Q: What does r2SCAN give for the (0001) surface of NaBaPdH3 (space group P63/mmc) (ending in half a plane of Na over BaPdH3)?
A: The occupied surface-state energy referenced to the valence band top is 0.33 eV, the empty surface state depth below E_C is 0.61 eV and the half the trace of the surface stress tensor (tensile positive) is 0.4 N/m.

Q: What does r2SCAN give for the SrMgB2O5 (10-1) surface (space group P21/c) (terminated by O over a half layer of B4O4, O, O and Mg)?
A: The occupied surface-state energy referenced to the valence band top is 0.62 eV, the empty surface state depth below E_C is 1.02 eV and the half the trace of the surface stress tensor (tensile positive) is -0.9 N/m.

Task: estimate the r2SCAN result for the CaCu2S2 (0001) surface (space group P-3m1) (terminated by Cu over S).
Answer: occupied surface-state energy referenced to the valence band top 0.29 eV and half the trace of the surface stress tensor (tensile positive) 0.2 N/m

Q: What does r2SCAN give for the Na2ZrGe2O7 (1-10) surface (space group P-1) (terminated by O over O)?
A: The occupied surface-state energy referenced to the valence band top is 0.20 eV and the half the trace of the surface stress tensor (tensile positive) is 1.5 N/m.

Q: What does r2SCAN give for the La6WO12 (0001) surface (space group R-3) (terminated by 3 O over 3 O and 3 La)?
A: The occupied surface-state energy referenced to the valence band top is 0.23 eV and the half the trace of the surface stress tensor (tensile positive) is 1.3 N/m.

Q: What does r2SCAN+U give for the Fe2ScF9 (10-10) surface (space group P-3m1) (terminated by a half layer of F over FeF, 2 F and ScF)?
A: The occupied surface-state energy referenced to the valence band top is 0.53 eV and the half the trace of the surface stress tensor (tensile positive) is 0.1 N/m.

Q: What does r2SCAN+U give for the (311) surface of Sr2CoNbO6 (space group Fm-3m) (ending in half a plane of Nb over SrO3)?
A: The occupied surface-state energy referenced to the valence band top is 1.01 eV, the empty surface state depth below E_C is 0.87 eV and the half the trace of the surface stress tensor (tensile positive) is 0.4 N/m.

Task: estimate the r2SCAN+U+rVV10 result for the (001) surface of Cs2MnBr4 (space group Pnma) (ending in Cs over 2 Br).
Answer: occupied surface-state energy referenced to the valence band top 0.19 eV and half the trace of the surface stress tensor (tensile positive) 0.1 N/m

Task: estimate the r2SCAN result for the NaAl5Ti2O12 (100) surface (space group Pbam) (terminated by O over Ti, Al and 2 O).
Answer: occupied surface-state energy referenced to the valence band top 1.11 eV, empty surface state depth below E_C 0.11 eV and half the trace of the surface stress tensor (tensile positive) -2.1 N/m

Task: estimate the r2SCAN+rVV10 result for the (010) surface of In2Te3 (space group Imm2) (ending in half a plane of Te over Te and In).
Answer: occupied surface-state energy referenced to the valence band top 0.43 eV and half the trace of the surface stress tensor (tensile positive) -0.5 N/m

Q: What does r2SCAN+U give for the SrV2O5 (001) surface (space group Pmmn) (terminated by 2 O over Sr)?
A: The occupied surface-state energy referenced to the valence band top is 0.39 eV and the half the trace of the surface stress tensor (tensile positive) is -0.4 N/m.

Q: What does r2SCAN+U give for the (100) surface of CaMnF6 (space group Fm-3m) (ending in F over CaMnF4)?
A: The occupied surface-state energy referenced to the valence band top is 0.41 eV and the half the trace of the surface stress tensor (tensile positive) is 0.6 N/m.

Q: What does r2SCAN+U give for the (101) surface of FeIn3Ti2O10 (space group P21) (ending in O over 2 O)?
A: The occupied surface-state energy referenced to the valence band top is 0.33 eV and the half the trace of the surface stress tensor (tensile positive) is 1.0 N/m.

Task: estimate the r2SCAN+U result for the NiIn(BO3)2 (011) surface (space group P-1) (terminated by O over O and NiInB2O2).
Answer: occupied surface-state energy referenced to the valence band top 0.15 eV and half the trace of the surface stress tensor (tensile positive) 1.5 N/m

Q: What does r2SCAN give for the (21-34) surface of Tm6ReO12 (space group R-3) (ending in Tm6ReO12 over Tm6ReO12) (remark: 4f levels left out)?
A: The occupied surface-state energy referenced to the valence band top is 0.23 eV and the half the trace of the surface stress tensor (tensile positive) is 0.0 N/m.

Q: What does r2SCAN give for the LaNiBi (100) surface (space group F-43m) (terminated by a half layer of Ni over LaBi)?
A: The occupied surface-state energy referenced to the valence band top is 0.18 eV, the empty surface state depth below E_C is 0.18 eV and the half the trace of the surface stress tensor (tensile positive) is -0.5 N/m.

Q: What does r2SCAN give for the GeB3 (110) surface (space group Imma) (terminated by B over 2 B)?
A: The occupied surface-state energy referenced to the valence band top is 0.46 eV, the empty surface state depth below E_C is 0.41 eV and the half the trace of the surface stress tensor (tensile positive) is -1.2 N/m.

Q: What does r2SCAN give for the Ca4Nb2O9 (10-3) surface (space group P21/c) (terminated by O over CaNb2O4)?
A: The occupied surface-state energy referenced to the valence band top is 0.17 eV and the half the trace of the surface stress tensor (tensile positive) is 0.1 N/m.

Task: estimate the r2SCAN result for the Ga2Al4O9 (10-11) surface (space group P-3c1) (terminated by 3 O over GaAl2).
Answer: occupied surface-state energy referenced to the valence band top 1.08 eV, empty surface state depth below E_C 0.68 eV and half the trace of the surface stress tensor (tensile positive) 0.3 N/m

Task: estimate the r2SCAN result for the Na2LiAlF6 (10-1) surface (space group P21/c) (terminated by F over F).
Answer: occupied surface-state energy referenced to the valence band top 0.72 eV, empty surface state depth below E_C 0.78 eV and half the trace of the surface stress tensor (tensile positive) 0.3 N/m

Q: What does r2SCAN give for the BaCuV2O7 (101) surface (space group Pnma) (terminated by 2 O over Cu, V, 2 O and 2 O)?
A: The occupied surface-state energy referenced to the valence band top is 0.17 eV, the empty surface state depth below E_C is 0.24 eV and the half the trace of the surface stress tensor (tensile positive) is -0.4 N/m.

Task: estimate the r2SCAN+U result for the Zr2MoO6 (201) surface (space group P-1) (terminated by Zr2MoO6 over Zr2MoO6).
Answer: occupied surface-state energy referenced to the valence band top 0.28 eV, empty surface state depth below E_C 0.13 eV and half the trace of the surface stress tensor (tensile positive) 1.5 N/m

Task: estimate the r2SCAN+rVV10 result for the BiAsS3 (101) surface (space group Pnma) (terminated by S over AsS and S).
Answer: occupied surface-state energy referenced to the valence band top 0.12 eV, empty surface state depth below E_C 0.15 eV and half the trace of the surface stress tensor (tensile positive) 0.3 N/m

Task: estimate the r2SCAN result for the Tb3InS6 (010) surface (space group Pnnm) (terminated by a half layer of In over S) (remark: 4f levels left out).
Answer: occupied surface-state energy referenced to the valence band top 0.47 eV and half the trace of the surface stress tensor (tensile positive) -0.6 N/m

Task: estimate the r2SCAN result for the (010) surface of Mg2OS (space group Pmmn) (ending in Mg2OS over Mg2OS).
Answer: occupied surface-state energy referenced to the valence band top 0.55 eV, empty surface state depth below E_C 1.08 eV and half the trace of the surface stress tensor (tensile positive) 1.9 N/m

Q: What does r2SCAN+rVV10 give for the KYGeS4 (10-1) surface (space group P21) (terminated by Y over S)?
A: The occupied surface-state energy referenced to the valence band top is 0.36 eV and the half the trace of the surface stress tensor (tensile positive) is -0.3 N/m.

Task: estimate the r2SCAN+rVV10 result for the (10-17) surface of Ba2SeS (space group R-3m) (ending in half a plane of S over Ba).
Answer: occupied surface-state energy referenced to the valence band top 0.39 eV and half the trace of the surface stress tensor (tensile positive) 0.1 N/m

Task: estimate the r2SCAN result for the monoclinic SiP2O7 (001) surface (space group P21/c) (terminated by O over O).
Answer: occupied surface-state energy referenced to the valence band top 1.50 eV, empty surface state depth below E_C 0.22 eV and half the trace of the surface stress tensor (tensile positive) 2.1 N/m

Q: What does r2SCAN give for a (001) slab of krauskopfite (BaSi2O4(OH)2·2H2O) (terminated by H (out of O3H) over O (out of SiOH), H, SiH (out of SiOH), H, 3 O (out of O3H) and BaO)?
A: The occupied surface-state energy referenced to the valence band top is 0.51 eV, the empty surface state depth below E_C is 0.42 eV and the half the trace of the surface stress tensor (tensile positive) is -0.1 N/m.

Task: estimate the r2SCAN result for the Ca3Ga4O9 (110) surface (space group Cmm2) (terminated by a half layer of O over Ga).
Answer: occupied surface-state energy referenced to the valence band top 0.88 eV and half the trace of the surface stress tensor (tensile positive) -0.5 N/m

Q: What does r2SCAN+rVV10 give for the Cs2Mn3Te4 (010) surface (space group Ibam) (terminated by Mn over CsTe2)?
A: The occupied surface-state energy referenced to the valence band top is 0.74 eV and the half the trace of the surface stress tensor (tensile positive) is 0.0 N/m.

Task: estimate the r2SCAN result for the CsNdP4O12 (10-1) surface (space group P21) (terminated by a half layer of O over 2 O, a half layer of O and NdP) (remark: 4f levels left out).
Answer: occupied surface-state energy referenced to the valence band top 0.69 eV, empty surface state depth below E_C 0.26 eV and half the trace of the surface stress tensor (tensile positive) 0.2 N/m